DFT results

With HSE06 on r²SCAN geometries, we obtain for Y-substituted In₂O₃ (Ia-3, 6.25% of the In sublattice, dopant concentration 1.9×10²¹ cm⁻³) (r2SCAN cell dimensions of the dopant-free crystal, periodic neutral dopants on 6-coordinate sites with O ligands, local point group 2, spin-orbit effects excluded) (remark: not checked against measurements; another form is close in energy, and other methods may prefer it) a valence band edge shift due to doping (lowest split component) of -0.111 eV, a SW of the lowest VBM sublevel of 14 %, a dopant-induced energy shift of the second-lowest-lying state split from the valence-band edge of -0.013 eV and a weight of the second-lowest split VBM level in the spectral function of 78 %.
With rev-vdW-DF2, we obtain for adsorbed cyclic CH₂CH₂CH₂CHCH on the RhAl(110) surface exposing both Al and Rh (remark: this method missed its lab check) a chemisorption or physisorption energy (negative if bound) of -1.20 eV and a formation energy referenced to gas-phase CH₄ and H₂ of 3.61 eV.
Calculations on the reaction IrH(CO)2* → IrH(CO)* + CO* on Ir(111) with rev-vdW-DF2 (remark: this method puts whole depositions too far uphill) yield a reaction energy at infinite separation of the adsorbed species of -0.14 eV.
Calculations on a slab model of the antipolar orthorhombic Pbca ZrO₂ (100) surface (free-standing, 3 cation layers) (indexed with a = 10.1 Å, b = 5.3 Å, c = 5.1 Å, no adsorbates) with r²SCAN+rVV10 (remark: not checked against measurements; it may have no barrier to the lower form; only metastable) yield an average nearest-neighbour bond length in cation plane 1 starting from the higher-vacuum-level face of 2.021 angstrom, an average nearest-neighbour bond length in cation plane 2 starting from the higher-vacuum-level face of 2.138 angstrom and an average nearest-neighbour bond length in cation plane 3 starting from the higher-vacuum-level face of 2.082 angstrom.
With DFT-r2SCAN, we obtain for a Zn atom (bonded to 4 O at 1.91 to 2.01 Å) in amorphous In-Ga-Zn oxide (In:Ga:Zn = 2:1:1) (defect-free, quenched sample 1) (remark: such values missed their lab check; a learned potential made the glass; the sign means little, as η is near 1) a ⁶⁷Zn quadrupole coupling constant (C_Q) of -8.4 MHz and an electric-field-gradient (EFG) asymmetry η of 0.94.
Calculations on the reaction Ti(N(CH3)2)2Cl* → Ti(N(CH3)2)2* + Cl* on N/Ti-terminated TiN(100) with harmonic transition-state theory on RPBE//rev-vdW-DF2 yield a log10 of the forward rate constant in s⁻¹ at 200 °C of 3.5, a log10 of the forward rate constant in s⁻¹ at 300 °C of 5.2, a log10 of the forward rate constant in s⁻¹ at 400 °C of 6.4 and a log10 of the reverse rate coefficient in s⁻¹ per surface site at 300 °C, for unit coverages of the reacting species of 8.4.
With DFT-r2SCAN, we obtain for germanium-doped Hf₀.₅Zr₀.₅O₂ in the polar Pca2_1 phase, Ge on 6.25% of cation sites ((001) epitaxial film, biaxial strain of -2%, alloy modelled by one Hf₁₅Zr₁₅Ge₂O₆₄ SQS, spatially uniform switching by oxygen transit through the metal planes, via Pbcm) (remark: the same calculation in r2SCAN+rVV10 missed its lab check; real films switch at far lower fields) an intrinsic switching field from the maximum slope of the energy path, forward of 15.3 MV/cm and an Ec (intrinsic, max. path slope, backward) of 15.8 MV/cm.
With rev-vdW-DF2, we obtain for the surface reaction CH₃CH_ads → CH₃_ads + CH_ads on Mo₃Si(110), Si termination (remark: not checked against measurements) a reaction energy at infinite separation of the adsorbed species of -0.01 eV.
Calculations on wurtzite Al0.75Sc0.25N with Y on 16.7% of the cation sites ((0001) film at +3% biaxial strain, one quasi-random Al28Sc12Y8N48 cell, single domain) with DFT-r2SCAN (remark: not checked against measurements) yield a 33 component of the piezoelectric stress tensor e of 3.28 C/m², a 31 component of the piezoelectric stress tensor e of -0.63 C/m², a 15 component of the piezoelectric stress tensor e of -0.10 C/m² and an effective thin-film piezoelectric coefficient e31,f of -3.14 C/m².
Calculations on the aqueous conversion of [Cu(C3H3O4)(H2O)4]⁺ (square pyramidal, doublet, ligand bound by 1 carboxyl O, protonated at carboxyl O) to [Cu(C3H3O4)(H2O)3]⁺ (square pyramidal, doublet, ligand bound by 2 carboxyl O, protonated at carboxyl O) (balanced by liquid water; ligand, in any protonation state: malonate) with LC-ωPBE-D3(BJ)/SMD//B3LYP-D4 with no outer waters (remark: not checked against measurements) yield a standard Gibbs energy change (ΔG°, 25 °C) of -6.7 kJ/mol.
With HSE06 on r²SCAN geometries, we obtain for a Zn atom (bonded to 4 O at 1.92 to 2.00 Å) in amorphous In-Ga-Zn-O (In:Ga:Zn = 5:1:3) (pristine structure from quench run 3) (remark: such values missed their lab check; a learned potential made the glass) a ⁶⁷Zn quadrupole coupling constant (C_Q) of 16.6 MHz.
With PBE0-D3(BJ)//ωB97X-D3(BJ), we obtain for dissociative electron capture by gaseous MnF₄ to give MnF₃⁻ and atomic fluorine (remark: not checked against measurements) a minimum energy thermochemically required for the reaction at 0 K of -1.03 eV.